First-principles data

## gas-phase ion-pair formation e⁻ + BH(iPr)2 → BH(iPr)⁺ (rearranged) + iPr⁻ + e⁻
ωB97M-V//ωB97X-D3(BJ) results
remark: not checked against measurements
thermochemical onset at 0 K: 10.95 eV

## 2H-molybdenum disulphide [P6₃/mmc, no. 194], Cl_S–Se_S pair, 2H polytype, at the measured lattice, charge +1, atom: Se with 3 Mo at 2.52 Å and 6 S at 3.18 Å, part of the defect
HSE06 ΔSCF on r²SCAN geometries results
remark: such values missed their lab check, which had only other elements
Se 3d core-level shift with respect to Se_S in the 0 charge state: 0.48 eV